Simulation summary

[LDA] rhombohedral ordered Cd0.4Zn0.6S0.6Se0.4 (space group R3m), +1.6% isotropic strain within the (0001) plane: unit-cell parameter a = 4.013 Å, c-axis length = 48.24 Å, ρ = 4.998 g/cc, mean nearest-neighbor separation = 2.410 Å, shortest Zn nearest-neighbour distance = 2.291 Å, maximum first-shell bond length around zinc = 2.442 Å
[WC] monoclinic CoPt3Ge2Si2 (space group Pm), in the CoNi3Ge2Si2 lattice: D(E) averaged from about 0.2 eV below to about 0.2 eV above E_F = 0.233 states/eV per atom
[r2SCAN+D3(BJ)] purple gold (AuAl2): D(E) averaged from about 0.2 eV below to about 0.2 eV above E_F = 0.292 states/eV per atom, mean Fermi velocity ⟨v_F⟩ = 11.27 10⁵ m/s, Hill shear modulus = 46.25 GPa, E_Hill = 123.4 GPa, elastic tensor component C11 = 167.4 GPa, elastic tensor component C12 = 102.4 GPa
[r²SCAN] VMoP2 (space group P3m1): D(E) averaged from about 0.2 eV below to about 0.2 eV above E_F = 0.525 states/eV per atom